DFT results

Mg4Sc5Rh (P4/mmm) was studied in MGGAC, where its calculated bandgap equals 0.00 eV.

Within DFT-HSE06, a LaNiRuGe2(100) slab (I-4m2) (10.2 Å thick) is found to have a calculated bandgap of 0.00 eV.